First-principles data

Task: estimate the PBE against the same mixture result for Mg5PbBi2 [P-3m1] (compare: mixture).
Answer: formation energy from competing phases (GGA-PBE) 19 meV atom⁻¹